Formula; Space group; Case; Method; Remark; Result
InGaZnO4 quenched into the amorphous state at 270 K ps⁻¹; -; "Ga atom (neighbours O at 1.80, 1.83 and 1.90 Å; nearest metal In at 2.95 Å; 1.83 Å from the defect) with the most spin in its sphere at an O vacancy (charge +1; the missing O was bonded to 2 In and 1 Ga; nearest metals Ga at 1.8 Å, In at 2.0 Å, In at 2.5 Å, Ga at 3.5 Å and In at 3.5 Å)"; HSE06 on r2SCAN geometries; "a learned potential made the glass; this form is never the stable one in HSE06"; "s contribution to the local spin moment in the PAW sphere 0.115 electrons; spin-up minus spin-down p occupancy of the atom's PAW sphere 0.115 electrons; on-site d spin population (PAW sphere) 0.007 electrons"
α-cristobalite SiO2(101) with 4.9 single Si-OH groups per nm²; -; reaction O-H* + HfCp(NMe2)3 → O-Hf(C5H5)(NMe2)2* + HNMe2 (first ligand exchange), periodic surface cell, 1.63 nm²; HSE06-D3(BJ)//r2SCAN+rVV10; "r2SCAN+rVV10 missed its lab check on barriers; a lower path may exist"; "activation energy with respect to the adsorbed reactant 0.10 eV; E_TS − E(separated reactants) -1.07 eV; reverse activation barrier measured from the adsorbed final state 1.19 eV; overall reaction barrier, maximum energy rise from any state to a subsequent state, including product desorption 0.58 eV"
free-standing TiO2(101) thin film (rutile, P42/mnm, 6 cation layers); -; lateral cell dimensions optimized, as-cut areas used, no adsorbates; r2SCAN+rVV10; not checked against measurements; "mean Bader charge of the cations in cation layer 1, counted inward from the surface and averaged over the two faces 2.29 e; mean Bader charge of the cations in cation layer 2, counted inward from the surface and averaged over the two faces 2.35 e; mean Bader charge of the cations in cation layer 3, counted inward from the surface and averaged over the two faces 2.36 e"
amorphous Si3N4 with 4.3 NH2 and 4.3 NH per nm²; -; "reaction [C5H9O2]* + Ru(tmm)(CO)3 → [C5H9O2]Ru(tmm)(CO)2* + CO (Ru(tmm)(CO)3 = tricarbonyl(trimethylenemethane)ruthenium) at a full inhibitor layer of pivalic acid (bound by tBuCOOH + NH2* → C5H9O2* + NH3; 3.4 per nm²), less one molecule per cell,, 1.16 nm² cell, gas at 10 Pa"; transition-state theory on HSE06-D3(BJ)//r2SCAN+rVV10; "not checked against measurements; its edge-sharing tetrahedra may be unusually reactive; one patch of a glass that a learned potential made; the slab has a lower form; with estimated vibrations"; "Arrhenius activation energy referenced to the adsorbed state at 250 °C 1.88 eV; log10(k/s⁻¹) from the adsorbed state at 250 °C -4.6; log10 of the reverse rate constant in s⁻¹ at 250 °C 9.9; log10 of the reaction probability at 250 °C -16.3"
Al(dmap)(CH3)2 adsorbed on Al-terminated θ-CuAl2(001); -; dmap: 1-dimethylamino-2-propoxide; r2SCAN+rVV10//rev-vdW-DF2; the same calculation in rev-vdW-DF2 missed its lab check on binding energies; "adsorption free energy in the harmonic approximation at 200 °C and 10 Pa -0.32 eV; adsorption free energy in the harmonic approximation at 300 °C and 10 Pa -0.02 eV; adsorption free energy in the harmonic approximation at 400 °C and 10 Pa 0.27 eV"
adsorbate-free Mo (110) facet; -; "C atom (in CH3Ga; bonded to 3 H and Ga) of reacted GaMe3 (split into CH3Ga (on Mo) and 2 × CH3 (on Mo)), 0.89 nm⁻² coverage"; r2SCAN+rVV10; other products may be lower; "C-H bond distance 1.09 Å; C-Ga bond distance 1.96 Å; z coordinate relative to the highest non-hydrogen atom of the slab without adsorbate 4.0 Å"
OH-terminated amorphous Ta2O5 (4.7 OH nm⁻²); -; "reaction O-H* + HfCl4 → O-HfCl3* + HCl at a full inhibitor layer of bis(dimethylamino)dimethylsilane (bound by SiMe2(NMe2)2 + H* → SiC4H12N* + C2H7N; 3.1 per nm²), simulation cell cross-section 1.27 nm²"; optB88-vdW//r2SCAN+rVV10; "not checked against measurements; one patch of a glass that a learned potential made; the separated products may be too high; the slab has a lower form"; E(separated products) − E(separated reactants) 0.90 eV
bare (110) face of tungsten; -; "reaction Hf(NMe2)4 → Hf(NMe2)3* + NMe2* (Hf(NMe2)4 = tetrakis(dimethylamido)hafnium) at a full inhibitor layer of isopropanol (bound by iPrOH → C3H7O* + ½ H2; 4.0 per nm²), less one molecule per cell,, surface cell area 1.48 nm², p = 10 Pa"; transition-state theory on rev-vdW-DF2//r2SCAN+rVV10; "not checked against measurements; a product has no bond to the surface, and might desorb; includes a rearrangement of the surface; the inhibitors move aside, over an unknown barrier; with estimated vibrations"; "log10(net TOF / s⁻¹) at 150 °C, without competing reactions -21.6; log10(net TOF / s⁻¹) at 250 °C, without competing reactions -18.8; log10(net TOF / s⁻¹) at 350 °C, without competing reactions -16.9"
(111) face of TiN with NH filling all positions of the missing next nitrogen layer; -; "surface N atom (bonded to 6 Ti; 2.3 Å below the surface's top heavy atom; one of 12 alike)"; r2SCAN+rVV10; an idealized termination; "N-Ti bond length (min) 2.11 Å; length of the longest nitrogen–titanium bond 2.12 Å"
single Zn_Al defect 5.4 Å beneath the Al-terminated Al3Ti(110) surface; -; -; r2SCAN+rVV10 on rescaled rev-vdW-DF2 geometries; the same calculation in rev-vdW-DF2 missed its lab check on pure metals; Zn-for-Al substitution energy vs. solid zinc and aluminum 0.53 eV
elementary step BHN(C(CH3)(NCH3))(CH3)* → BH* + Me-amd* on the (0001) surface of ruthenium; -; Me-amd: N,N'-dimethylacetamidinate; harmonic transition-state theory on optB88-vdW//rev-vdW-DF2; the same calculation in rev-vdW-DF2 missed its lab check on barriers; "log10 of the forward rate constant in s⁻¹ at 200 °C 3.7; log10 of the forward rate constant in s⁻¹ at 300 °C 5.6; log10 of the forward rate constant in s⁻¹ at 400 °C 7.0; log10 k_b (s⁻¹ per site, unit coverages) at 300 °C 8.6"
reaction Al(iPr-amd)Cl* → Al(iPr-amd)* + Cl* on Al/Ni-terminated NiAl(110); -; iPr-amd: N,N'-diisopropylacetamidinate; harmonic transition-state theory on optB88-vdW//rev-vdW-DF2; the same calculation in rev-vdW-DF2 missed its lab check on barriers; "log10 of the forward rate constant in s⁻¹ at 200 °C 8.5; log10 of the forward rate constant in s⁻¹ at 300 °C 9.3; log10 of the forward rate constant in s⁻¹ at 400 °C 9.8; log10 k_b (s⁻¹ per site, unit coverages) at 300 °C 12.9"
unsupported 5-cation-layer (111) slab cleaved from ferroelectric o-Hf0.5Zr0.5O2 (Pca21); -; 1 OH⁻ attached to the positive polar surface and 1 H⁺ to the negative one per 91 Å², 1×2 in-plane supercell, polar c axis, Hf planes alternating with Zr planes; r2SCAN+rVV10; "not checked against measurements; sensitive to the arrangement of H; the k-mesh can miss a band edge"; "surface ionization energy at the positive end of the polarization 5.98 eV; E_vac − E_VBM at the negative polar surface 6.69 eV; electron affinity of the positive polar surface 2.45 eV; electron affinity (negative polarization face) 3.16 eV; calculated band gap E_g (counting any surface states) 3.53 eV"
8-formula-unit anatase TiO2 supercell with 1 Si substituted for Ti; -; stress-free, space group P-42m, the ideal anatase cell's axes a ≤ b, single domain at 0 K and fixed strain; r2SCAN+rVV10 with PBEsol's Born charges and ε∞; this method missed its lab check; "average static dielectric constant 36.6; static k-value in the a direction 43.0; static ε_r along b 43.0; c-axis static κ 23.8"
product-side complex on the gas-phase ligand-exchange pathway from Al(CH3)2Cl + Al(C2H5)3 to Al(C2H5)(CH3)Cl + Al(C2H5)2(CH3); -; 2S+1 = 1; ωB97M-V//ωB97X-D3(BJ); not checked against measurements; 298 K enthalpy referenced to the isolated reactants -104.8 kJ/mol
amorphous InGaZnO_x (In/Ga/Zn molar ratio 5/1/3); -; O atom (of those within 4 Å) whose 1s level changes most at interstitial H (charge -1); LAK ΔSCF on r2SCAN geometries; "not checked against measurements; a learned potential made the glass; some sites include a lasting rearrangement of the glass; most sites probably have a lower form"; 1σ spread of the O 1s core-level binding-energy shift over 16 sites 0.37 eV
HCOOH precursor or reactant on an unpassivated β-Ga2O3(010) surface; -; adsorbed as the whole molecule, 0.73 per square nanometre; r2SCAN+rVV10; "the surface is metastable, as it has a lower form; at best metastable, as a reacted form is lower in r2SCAN+rVV10; a bond of the surface opens"; "adsorbate charge state from Bader charge analysis (net charge, electron gain negative) -0.14 e; vacuum level shift ΔE_vac due to adsorption 0.03 eV"
NF3 adsorbed on clean Si(100)-(2×2), primitive cell, buckled dimers; -; coverage 0.85 per nm², reacted: split into N (on Si) and 3 × F (on Si), 3 F-N bonds opened; rev-vdW-DF2//r2SCAN+rVV10; "the same calculation in r2SCAN+rVV10 missed its lab check; other products may be lower"; energy change on reactive adsorption of the gas-phase molecule (negative if exothermic) -12.57 eV
isolated La⁰–Hf⁰ atom pair; -; lowest state found, impact parameter b = 0, vs. E_cm; scalar-relativistic Hartree-Fock; "not checked against measurements; lacks spin-orbit coupling, which matters here"; "turning-point distance for a collision energy of 1 eV 2.338 Å; turning-point distance for a collision energy of 3 eV 2.113 Å; turning-point distance for a collision energy of 10 eV 1.851 Å; turning-point distance for a collision energy of 30 eV 1.583 Å; turning-point distance for a collision energy of 100 eV 1.276 Å; turning-point distance for a collision energy of 300 eV 1.010 Å"
SrPd2As2; I4/mmm; r2SCAN-relaxed structure; DFT (r2SCAN); -; v_F (Fermi-surface average) 7.06 ×10⁵ m/s
Ir(111), with a quarter layer of O in fcc hollows (2×2); -; "surface Ir atom (bonded to 9 Ir, and to O of the adsorbate; 1.2 Å below the adsorbate-free surface's top heavy atom) beside intact adsorbed O3, coverage 0.98 per nm²"; RPBE ΔSCF on r2SCAN+rVV10 geometries; at best metastable, as a reacted form is lower; "Ir 4f7/2 BE (vs. E_F, one-point calibration to experiment) 60.78 eV; binding energy offset of the iridium 4f7/2 photoemission peak from the substrate's own peak -0.03 eV"
H at an interstitial site in amorphous In-Ga-Zn oxide (In:Ga:Zn = 2:1:1 at. ratio); -; site-averaged value; DD-PBE0; "a learned potential made the glass; not checked against measurements; leaves out levels buried in the valence band, so may be too shallow; some of its traps are shallow in r2SCAN, and may ionise in a larger cell"; filled Kohn-Sham defect level relative to the conduction band minimum (charge -1, as a hydroxyl beside two trapped electrons) -1.54 eV
the aqueous cleavage of the W-O bond of WO2(OH)-OWO2OH (a cluster model of WO3) by Cl⁻; -; 3 further explicit waters, etchant at 1 mol/L, a path on which the metal first binds the new group; r2SCAN-D4/SMD//B3LYP-D4; "this method missed its lab check; the change with temperature is unreliable; the metal has fewer neighbors than in many solids, so may react far more easily than its film; the metal may hold too few waters; ωB97M-V's barriers on metals are below measured ones; forms with a further bridge, which can be much lower, were left out"; log10 of the reaction rate per bond in 1/s from the Eyring equation at 80 °C with 1 M etchant 7.2
diffusion of the Si self-interstitial along the coincidence interface of B20 CoSi(001) with Ta-terminated WC-type TaN(0001); -; 8:21 heterointerface supercell, azimuthal angle 0°, misfit strain of -0.5% and -1.5% accommodated in TaN; DFT (r2SCAN); "this method missed its lab check; an idealized interface; a path might leave an antisite behind; the host has moments that may be an artifact; not relaxed in its magnetic state; the defect's lowest form includes an antisite, and might come apart; the interface was relaxed in a higher electronic state"; "excess migration barrier over bulk for the easiest direction 1.47 eV; migration barrier in the easiest direction minus the bulk's, plus the segregation energy -2.92 eV"